First-principles data

r2SCAN with half a core hole gives an O atom (neighbours Ga at 1.83 Å (which has 4 O), Ga at 1.87 Å (4 O), In at 2.17 Å (6 O)) in amorphous InGaZnO<sub>4</sub> (a-InGaZnO<sub>4</sub>) (defect-free, quenched sample 7, 1 eV broadening, energy scale calibrated to ZnO's measured peak) (remark: such values missed their lab check; a learned potential made the glass) an onset energy of the oxygen K-edge NEXAFS spectrum at the 0.25 Mb level of 532.29 eV, an O K-edge XAS centroid (528–548 eV) of 539.24 eV and a X-ray energy at which the O K-edge absorption has its only peak of 537.8 eV.
PBEsol gives the (210) twin boundary in monoclinic ZrO2 (remark: from thin grains and few k-points, so it can be tenths of an eV off; the two grains' band edges are offset, which narrows the gap) a topmost occupied level with respect to the bulk VBM of -0.04 eV and a lowest unoccupied level relative to the bulk conduction band minimum of 0.05 eV.
scalar-relativistic Hartree-Fock gives an isolated pair of neutral Zn and Re atoms (lowest electronic state found, relative to the separate atoms) (remark: not checked against measurements) a two-body interaction energy at 0.35 Å separation of 7874.8 eV, a two-body interaction energy at 0.4 Å separation of 5319.5 eV, a two-body interaction energy at 0.45 Å separation of 3726.7 eV, a two-body interaction energy at 0.5 Å separation of 2679.0 eV, a two-body interaction energy at 0.6 Å separation of 1424.5 eV and a two-body interaction energy at 0.7 Å separation of 773.2 eV.
r²SCAN predicts that P on Al's site in wurtzite AlN (P63mc) (in its lowest form at each charge) (remark: not checked against measurements) has a trace of the relaxation volume tensor for q = +2, E<sub>F</sub> at the VBM of -3.9 Å^3, a defect relaxation volume in charge state +2 at E<sub>F</sub> = E<sub>CBM</sub> of 9.6 Å^3, a biaxial strain coefficient of the formation energy ((001) plane, tensile strain positive) in charge state +2, Fermi energy at the valence-band maximum of 285 meV/% and a rate of change of formation energy with axial tensile strain, stress applied along [100] only, charge +2, electron chemical potential at the valence band maximum of 102 meV/%.
r2SCAN on r2SCAN+rVV10 geometries predicts that a C atom (in C4H10Al; bonded to 3 H and C; one of 2 alike) of reacted AlEt3 (split into C4H10Al (on Ir and O) and C2H5 (on O)) on Ir(111), with a quarter layer of O in fcc hollows (2×2) (coverage 0.98 per nm²) (remark: other products may be lower) has a Bader effective charge of carbon in the ground state of 0.02 e, a Bader charge of C with the core hole (hole charge included) of -1.08 e, a gain in QTAIM electron population of the adsorbate due to the core hole (exaggerates the charge transfer) of 0.36 and a range of initial-state C 1s core-level shifts among like atoms (max − min) of 0.29 eV.
HSE06 on r2SCAN geometries predicts that an H atom (of a hydroxyl; nearest O at 0.981 and 1.83 Å; its O has Zn at 2.07 Å (which has 4 O), In at 2.12 Å (5 O)) at interstitial H (charge +1; as a hydroxyl; nearest metals Zn at 2.4 Å, In at 2.7 Å, In at 2.7 Å, In at 2.7 Å and Ga at 3.4 Å) in amorphous In-Ga-Zn oxide (In:Ga:Zn = 3:1:2) (remark: such values missed their lab check, which had only other elements; a learned potential made the glass) has a ²H quadrupole coupling constant C_Q of 0.246 MHz and an electric-field-gradient (EFG) asymmetry η of 0.09.
r2SCAN + harmonic transition-state theory predicts that H<sub>i</sub> migration in NiAl (Pm-3m) (no tunneling, under 1 bar of H2, as if the solution stayed dilute and no compound formed) (remark: not checked against measurements) has a log10 P (permeability in atoms/m/s, T = 100 °C) of 1.6, a log10 P (permeability in atoms/m/s, T = 400 °C) of 9.6 and a log10 P (permeability in atoms/m/s, T = 800 °C) of 13.3.
PBE0-D3(BJ)//ωB97X-D3(BJ) gives gaseous Rh(NMe2)3⁺ (doublet, cation of: tris(dimethylamido)rhodium) (remark: a structure keeps a stray imaginary mode) an electronic energy of the quartet relative to the doublet of 0.67 eV.
r2SCAN+rVV10 gives hexafluoroacetylacetone (enol) adsorbed on amorphous SiO2 with 2.1 OSiMe3 and 2.1 OH per nm² (coverage 0.69 per nm², intact) (remark: one small patch, and a learned potential made the glass; the surface is metastable, as it has a lower form) an energy cost of deforming the surface to its adsorbed geometry of 0.10 eV, a deformation energy of the adsorbate of 0.06 eV, an interaction energy of the deformed adsorbate and surface of -0.84 eV and a nonlocal correlation contribution to the adsorption energy (dispersion) of -0.54 eV.
r²SCAN gives the intrinsic stacking fault on (111) in a random zinc-blende Ga0.75Al0.25Sb alloy (without segregation) (remark: this method missed its lab check) a stacking fault energy of 41.8 mJ/m².
optB88-vdW//rev-vdW-DF2 predicts that cleavage of oxygen from surface-bound OSiO, with SiO and O both staying adsorbed, on tetragonal WSi<sub>2</sub>(112) terminated by silicon (remark: not checked against measurements; the surface itself rearranges) has a ΔE<sub>rxn</sub> (species adsorbed separately) of 0.68 eV.
r²SCAN gives wurtzite Zn0.67Mg0.33O with La on 8.33% of the cation sites and compensating vacancies on 4.17% of the cation sites (stress-free, one quasi-random Zn26Mg16La4O48 cell) (remark: the same calculation in r2SCAN+rVV10 missed its lab check) an ε∞ (E ⊥ c) of 3.65 and an extraordinary component of the high-frequency dielectric tensor, E ∥ c of 3.73.